Computed values

The band of the bend of NH bonded to two Si (2 modes per cell) at the reacting site before the step N-H* + Si(nPr)Cl3 → N-Si(nPr)Cl2* + HCl on (0001)-oriented β-Si3N4 with 6.0 NH2 and 6.0 NH surface species per nm² (1.5 nm² cell) was studied in r2SCAN+rVV10 (remark: such values missed their lab check in r2SCAN+rVV10), where its harmonic frequency ω of the band's lowest-frequency mode equals 1207 cm^-1, its highest harmonic normal-mode frequency within the band equals 1221 cm^-1, its harmonic IR band position for out-of-plane polarization equals 1221 cm^-1 and its harmonic wavenumber for an electric field parallel to the surface equals 1210 cm^-1.
Within r2SCAN+rVV10, the band of the O-H stretch of OH bonded to Ge (2 modes per cell) at the reacting site after the step O-H* + MoO2Cl2 → O-MoO2Cl* + HCl on OH/H-terminated Ge(100)-(2×1) (one of each per dimer, all OH on the same side of the dimer row) (1.3 nm² cell) (remark: the product may have lower forms) is found to have a harmonic frequency ω of the band's lowest-frequency mode of 3761 cm^-1 and a highest harmonic normal-mode frequency within the band of 3774 cm^-1.
Within r2SCAN+rVV10, the band of the bend of SiH bonded to three Si (2 modes per cell) at the reacting site before the step Si-H* + BCl3 → Si-BCl2* + HCl on Si(100)-(2×1) with the dangling bond of each dimer atom saturated by H (1.2 nm² cell) is found to have a harmonic frequency ω of the band's lowest-frequency mode of 613 cm^-1 and a highest harmonic normal-mode frequency within the band of 621 cm^-1.
The band of the antisymmetric deformation of CH3 bonded to N (mixed with the antisymmetric deformation of CH3 bonded to C; scissor of CH2 bonded to C and N; 8 modes per cell) at the reacting site after the step Hf(NEtMe)4 → Hf(NEtMe)3* + NEtMe* on bare α-quartz SiO2(0001), closed by siloxane bridges (1.4 nm² cell) was studied in r2SCAN+rVV10 (remark: such values missed their lab check in r2SCAN+rVV10; the product may have lower forms), where its harmonic frequency ω of the band's lowest-frequency mode equals 1450 cm^-1 and its highest harmonic normal-mode frequency within the band equals 1512 cm^-1.